With WC, we obtain for PbZn3O4 (space group P-4m2) a mean electron effective mass of 0.19 m_e.

Calculations on Ba3SrAsBiO (space group Imm2) with r²SCAN+D3(BJ)-ATM yield a mean electron effective mass of 0.23 m_e.

Calculations on HfGeO4 (hafnium germanate) (space group I41/amd) with mBJ yield a mean electron effective mass of 0.55 m_e.

With HSE06, we obtain for BaSrPBr (space group R3m) a mean electron effective mass of 0.61 m_e.

With LDA, we obtain for RbInSnBr6 (space group P312) a mean electron effective mass of 0.85 m_e.

With r²SCAN+rVV10+SOC, we obtain for PbBi2S4 (space group R-3m) a mean electron effective mass of 0.20 m_e.

Calculations on Cs2SnTeO6 (space group R3) with TASK yield a mean electron effective mass of 0.67 m_e.

With PBEsol, we obtain for Rb2BaThTe4 (space group P2/m) a mean electron effective mass of 0.63 m_e.

With r2SCAN, we obtain for Sr2PbGeO4 (space group Pmm2) a mean electron effective mass of 0.92 m_e.

With r2SCAN, we obtain for Ba4Sb3AsO14 (space group C2/m) a mean electron effective mass of 0.34 m_e.

Calculations on Ag2CdSnBr6 (space group R3) with r2SCAN (remark: doubtful) yield a mean electron effective mass of 0.95 m_e.

With HSE06, we obtain for Sc2In2AlN5 (space group R3m) a mean electron effective mass of 0.57 m_e.